Calculated properties

* interstitial Sb in amorphous W64B20N16, inserted into the largest voids, then relaxed, average over sites: r2SCAN meta-GGA (remark: a learned potential made the glass) Bader effective charge of Sb at its stable site, positive for electron loss -0.07 e, Bader volume of Sb at its equilibrium site 19.3 Å3, magnetic moment of Sb at its equilibrium site 0 μ_B, nearest-neighbor distance of Sb in the relaxed structure 2.59 Å